First-principles data

Calculations on the band of the Mo-Cl stretch of Cl bonded to Mo (mixed with the Mo-O stretch of OH bonded to Mo and Si; 2 modes per cell) at the reacting site before the step O-H* + O-MoCl4* → (O)2MoCl3* + HCl (earlier: MoCl5 binds at O-H and loses Cl as HCl) on amorphous SiO2 surface with 4.1 OH groups per nm² (supercell cross-section 1.5 nm²) with GGA-PBEsol (remark: one small patch, and a learned potential made the glass) yield an average interatomic distance in the bonds that stretch of 2.235 Å.